First-principles data

Formula  Case  Theory  Remark  Dissociation energy D_0 [eV]
gas-phase dissociation GeH2Me2⁺ → GeH2Me⁺ + CH3  -  ωB97M-V//ωB97X-D3(BJ)  not checked against measurements  0.99
gas-phase dissociation MoCpCl(CO)2⁻ → MoCpCl(CO)⁻ + CO  -  ωB97M-V//ωB97X-D3(BJ)  not checked against measurements  2.02
F⁺ elimination from OsO3F2⁺ in vacuum to yield OsO3F  -  ωB97M-V//ωB97X-D3(BJ)  not checked against measurements; the double hybrid and the other functionals disagree  8.08
CoH(CO)2⁺ → CoH(CO)⁺ + CO (gas phase)  -  ωB97M-V//ωB97X-D3(BJ)  not checked against measurements; a ground state's spin is unsure  1.48
gas-phase dissociation InMeI⁺ → InI + CH3⁺  -  ωB97M-V//ωB97X-D3(BJ)  not checked against measurements  3.77
anion dissociation (GeBrI⁻ → GeBr + I⁻, gas phase)  -  ωB97M-V//ωB97X-D3(BJ)  not checked against measurements  1.46
the gas-phase dissociation SnMeEt⁺ → SnEt⁺ + CH3  -  ωB97M-V//ωB97X-D3(BJ)  not checked against measurements  1.54
unimolecular decomposition of the free NClBr cation to Cl + NBr⁺  -  ωB97M-V//ωB97X-D3(BJ)  not checked against measurements  2.77
gas-phase dissociation GaMe2(GeH3)⁻ → GaMe2⁻ + GeH3  -  ωB97M-V//ωB97X-D3(BJ)  not checked against measurements  2.29
H⁺ elimination from BH3(PH3)⁺ in vacuum to yield BH2(PH3)  -  ωB97M-V//ωB97X-D3(BJ)  not checked against measurements  7.89
gas-phase dissociation HtBu-amd⁺ → (CH3)2CNHC(CH3)NC(CH3)3 + CH3⁺  parent molecule: N,N'-di-tert-butylacetamidine  ωB97M-V//ωB97X-D3(BJ)  not checked against measurements  5.90
the gas-phase dissociation YCl⁺ → Y⁺ + Cl  -  ωB97M-V//ωB97X-D3(BJ)  not checked against measurements; a ground state's spin is unsure; spin-contaminated  4.79
AsOF2⁻(g) → AsOF⁻(g) + F(g)  -  ωB97M-V//ωB97X-D3(BJ)  not checked against measurements  5.22
dissociation of gaseous Mo(CF3)F5⁻ into MoF5 and CF3⁻  -  ωB97M-V//ωB97X-D3(BJ)  not checked against measurements  3.43
gas-phase dissociation Hf(MeCp)2(OMe)⁺ → Hf(MeCp)(OMe) + MeCp⁺  -  ωB97M-V//ωB97X-D3(BJ)  not checked against measurements; spin-contaminated; a ground state's spin is unsure  7.08
CoF2(NH2)⁺ → CoF2⁺ + NH2 (gas phase)  -  ωB97M-V//ωB97X-D3(BJ)  not checked against measurements; a ground state's spin is unsure  2.65